formula & case & functional & remark & result \\
\hline
gas-phase reaction MoOF4 + Si(OOH)(OSiH3)3 → MoO(OOSi(OSiH3)3)F3 + HF & second reactant: a molecular model of a hydroperoxide; surface modeled: silica & ωB97X-D3(BJ) & another of the model's groups binds in the highest saddle, which may lie too low & entropy of activation at 298 K and 1 bar (singlet pathway, from separated reactants) -214.7 J/(mol K); zero-point energy correction to the activation enthalpy from separated reactants (singlet pathway) -2.9 kJ mol⁻¹ \\
the gas-phase protolysis SnCl4 + HI → SnCl3I + HCl & - & ωB97X-D3(BJ) & - & entropy of activation at 298 K and 1 bar (singlet pathway, from separated reactants) -132.9 J/(mol K); zero-point energy correction to the activation enthalpy from separated reactants (singlet pathway) -2.5 kJ mol⁻¹ \\
gas-phase protolysis Ir(EtCp)(cod) + HCl → Ir(cod)Cl + EtCpH & EtCpH: 1-ethylcyclopentadiene, cod: 1,5-cyclooctadiene & ωB97X-D3(BJ) & - & entropy of activation at 298 K and 1 bar (singlet pathway, from separated reactants) -148.4 J/(mol K); zero-point energy correction to the activation enthalpy from separated reactants (singlet pathway) 5.7 kJ mol⁻¹ \\
the gas-phase reaction CoCp(CO) + cyclo[NHSiH2NHSiH2] → CoH(cyclo[NSiH2NHSiH2])Cp(CO) & second reactant: a molecular model of a silazane ring of two Si; surface modeled: silicon nitride & ωB97X-D3(BJ) & a structure keeps a stray imaginary mode & transition-state entropy relative to the separated reactants at 298 K and 1 bar for the triplet pathway -155.8 J/(mol K); ZPE(TS) − ZPE(separated reactants) for the triplet channel -12.1 kJ mol⁻¹ \\
gas-phase protolysis Mo(CH2CHCH2)Cp(CO)2 + HCl → Mo(CH2CHCH2)Cl(CO)2 + CpH & - & ωB97X-D3(BJ) & - & entropy of activation at 298 K and 1 bar (singlet pathway, from separated reactants) -143.4 J/(mol K); zero-point energy correction to the activation enthalpy from separated reactants (singlet pathway) 3.8 kJ mol⁻¹ \\
the gas-phase silylation BBr3 + Si2H6 → BBr2SiH3 + SiH3Br & - & ωB97X-D3(BJ) & - & entropy of activation at 298 K and 1 bar (singlet pathway, from separated reactants) -174.0 J/(mol K); zero-point energy correction to the activation enthalpy from separated reactants (singlet pathway) 9.6 kJ mol⁻¹ \\
gas-phase reaction MoF6 + cyclo[NHSiH2NHSiH2] → Mo(cyclo[NSiH2NHSiH2])F5 + HF & second reactant: a molecular model of a silazane ring of two Si; surface modeled: silicon nitride & ωB97X-D3(BJ) & a structure keeps a stray imaginary mode & entropy of activation at 298 K and 1 bar (singlet pathway, from separated reactants) -169.8 J/(mol K); zero-point energy correction to the activation enthalpy from separated reactants (singlet pathway) -0.4 kJ mol⁻¹ \\
oxidative addition Ni(PF3)3(g) + HCl(g) → NiHCl(PF3)3(g) & - & ωB97X-D3(BJ) & - & entropy of activation at 298 K and 1 bar (singlet pathway, from separated reactants) -145.7 J/(mol K); zero-point energy correction to the activation enthalpy from separated reactants (singlet pathway) 2.2 kJ mol⁻¹ \\